Zr$_{4}$Se$_{3}$S (space group C2) / HSE06 (remark: doubtful: it includes the strain energy of another functional's geometry) / enthalpy of mixing ΔH$_{mix}$ from the I41md end members ZrS and ZrSe: 15.99 meV atom⁻¹
Zr$_{2}$SeS (space group Pc) / PBEsol / enthalpy of mixing ΔH$_{mix}$ from the I41md end members ZrS and ZrSe: 25.61 meV atom⁻¹ / shear modulus (VRH average): 88.23 GPa / polycrystalline Young's modulus (Hill): 219.5 GPa / frequency of the highest optical mode at Γ in the computed cell: 324.9 cm^-1 / Poisson's ratio (Hill): 0.244 / isotropic aggregate V$_{P}$: 6.274 km/s